## CaAl4O7 [C2/c], Hf substituting for Ca, 1 in 4
SCAN results
remark: doubtful: the moment doesn't fit the electron count, so bands are partly filled on this k-mesh
net μ_spin per cell: 0.906 μB
largest atomic spin magnetic moment: 0.635 μB

## Ba2InGa3 [Fmmm], neutral In vacancy, 24-atom cell, from the pure elements
DFT (LDA) results
remark: doubtful: it includes the strain energy of another functional's geometry
formation energy: 1.72 eV

## ordered Sn0.25Ge0.125Si0.625 [No. 35], neutral Si(Ge), 32-atom supercell, elemental reference states
DFT (r2SCAN) results
formation energy: 0.10 eV

## Co4AgSe8(001) surface [No. 216], slab thickness = 10.0 Å
DFT (r2SCAN) results
D(E) averaged from about 0.2 eV below to about 0.2 eV above EF: 0.544 states/eV per atom

## indium(III) nitride [No. 139], biaxially strained by -2.4% in the (001) plane
LAK results
remark: doubtful: the average over energy may be far from the value at the Fermi level itself, and can even change the other way
D(E) averaged from about 0.4 eV below to about 0.4 eV above EF: 0.006 states/eV per atom

## In3Ga2AlN6 [No. 3]
optPBE-vdW results
calculated width of the largest electronic gap close to EF: 0.800 eV
calculated E_gap (HOMO-LUMO): 0.800 eV

## V2Mo2Ge3Si5 [No. 38], Mn(V) (next to 3 Ge and 7 Si), substitution level 1/6
PET-OMat-S (machine-learned potential) results
substitution energy E_sub: 0.41 eV

## A15 V3Pd, In(V), substitution level 1/24
DFT (r2SCAN) results
unit-cell edge length a: 4.805 Å
average distance from the dopant site to its 14 nearest neighbors: 2.847 Å
relative change in mean atomic volume: 1.517 %

## SnSi2 [No. 10]
DFT (r2SCAN) results
unit-cell edge length a: 7.137 Å
b-axis length: 4.121 Å
unit-cell edge length c: 10.05 Å

## MnFe3Co2(100) surface [No. 65], slab thickness = 7.9 Å
r2SCAN+rVV10 results
D(E) averaged from about 0.2 eV below to about 0.2 eV above EF: 0.639 states/eV per atom
electron spin polarization in an energy window around EF: -58.48 %
largest atomic spin magnetic moment: 3.856 μB

## In2Ga2Se3Te [No. 8], neutral Te(Se) (site 2 of 3), 48-atom supercell, elemental reference states
HSE06+D3(BJ) results
remark: doubtful: it includes the strain energy of another functional's geometry
formation energy: 0.57 eV

## half-Heusler TaCoSn, Pb(Sn), substitution level 1/8
DFT (r2SCAN) results
calculated width of the largest electronic gap close to EF: 1.177 eV
calculated E_gap (HOMO-LUMO): 1.177 eV